Simulation summary

According to PBEsol, Ba2Ag(101) surface (space group I4/mmm) (thickness t = 11.7 Å) has a γ_surf of 0.58 J/m2.
At the r2SCAN level, TiVO3(010) surface (space group P2_1/m) (thickness t = 10.1 Å) (remark: doubtful: the cells may be in different spin or electronic states, so their differences needn't come from the stated change) shows a γ_surf of 1.18 J/m2.
According to SevenNet-l3i5 (machine-learned potential), Ta4WCr(110) surface (space group P4/mmm) (thickness t = 6.7 Å) has a γ_surf of 2.24 J/m2.
According to PBEsol, AuPd2InSn2(11-20) surface (space group P-3m1) (thickness t = 4.6 Å) has a γ_surf of 0.77 J/m2.
According to PBEsol, the (110) surface of Ti4Ag3 (space group I4/mmm) (6.1 Å film) has a γ_surf of 1.93 J/m2.
As measured, GaAs (F-43m) has a surface energy of 0.73 J/m² (single crystal, (110) face, indentation bend fracture). At the Tersoff (force field) level, the (100) surface of GaAs (space group P42/mnm) (10.4 Å film) shows a γ_surf of 0.65 J/m2.
According to PBEsol, the (11-20) surface of AuAg4In (space group P3m1) (7.4 Å film) has a γ_surf of 0.90 J/m2.
At the MS-B86bl level, the (11-20) surface of SrPuO4 (space group R-3m) (7.8 Å film) (remark: doubtful: it includes the strain energy of another functional's geometry) shows a γ_surf of 0.40 J/m2.
According to WC, Co2PtNi4(100) surface (space group Imm2) (thickness t = 3.8 Å) (remark: doubtful: it includes the strain energy of another functional's geometry) has a γ_surf of 2.86 J/m2.
At the WC level, the (001) surface of CaBi2O4 (space group C2/m) (12.2 Å film) (remark: doubtful: it includes the strain energy of another functional's geometry) shows a γ_surf of 0.33 J/m2.
According to r2SCAN, Ag2Al(100) surface (space group C2/c) (thickness t = 10.6 Å) has a γ_surf of 1.07 J/m2.
At the r2SCAN+D3(BJ)-ATM level, Ba2Pt2In(100) surface (space group C2/c) (thickness t = 10.1 Å) (remark: doubtful: it includes the strain energy of another functional's geometry) shows a γ_surf of 0.74 J/m2.